DFT results

Calculations on monoclinic C10H4Br2N4S4 (P2_1/c) with r2SCAN+rVV10 yield an energy above hull of 381 meV/atom, a cohesive energy of 4.82 eV/atom and a density of 2.19 g/cm³.
With DFT-r2SCAN, we obtain for Pu2TcH6 (Fm-3m) a volume of 10.8 Å³/atom.
With DFT-r2SCAN, we obtain for cubic SrAcB12 (Fm-3m) a wavelength (dip in reflectance) of 730 nm and a reflectance (dip in reflectance) of 3 %.
Calculations on tetragonal LiCoPdF6 (P4_2nm) with DFT-HSE06 yield a sizes of the largest moments within atomic spheres (Co) of 2.62 μB and a sizes of the largest moments within atomic spheres (Pd) of 0.65 μB.